With r2SCAN meta-GGA, we obtain for ZnPt2AuO6 in Cmmm a free-carrier plasma frequency of 2.42 eV, a r.m.s. Fermi speed of 3.20 ×10⁵ m/s, a λ × ρ0 of 28.5 ×10⁻¹⁶ Ω m², a ħω_p,min of 1.27 eV, a max. plasma freq. of 3.20 eV and a product of bulk resistivity and mean free path (ρ0λ) along the optimal axis of 17.9 ×10⁻¹⁶ Ω m².

Calculations on MgVSi2O6 in C2/c with r2SCAN+U yield a cell volume per atom of 10.9 Å³ per atom.

Calculations on Sr2InPbP in P21/m with HSE06 hybrid DFT yield a computed band gap Eg of 0.09 eV.

Calculations on Bi2MnF12 in P1 with r2SCAN+U yield a μ_Mn of 2.44 μB.

Calculations on CaLa2Rh4Sb3 in P-4m2 with r2SCAN meta-GGA yield a total spin mag. moment incl. SO coupling of 0.47 μB per formula unit.

Calculations on CaSc2S4 in Cmcm with r2SCAN meta-GGA yield an electron mass parallel to the a-axis of 0.34 m₀, an electron effective mass me* along the b direction of 0.91 m₀ and a me*[001] of 1.6 m₀.

With r2SCAN meta-GGA, we obtain for Ti2AuAl3 in P63/mmc a titanium 3d occupation number per atom of 2.9, a centroid of the occupied Ti 3d PDOS (EF = 0) of -1.27 eV, a gold 5d occupation number per atom of 9.5, a centroid of the occupied Au 5d PDOS (EF = 0) of -6.20 eV, an aluminum 3p occupation number per atom of 2.5 and a centroid of the occupied Al 3p PDOS (EF = 0) of -3.80 eV.

With r2SCAN meta-GGA, we obtain for Sr2MgSn in Fm-3m a formation energy of -0.45 eV per atom.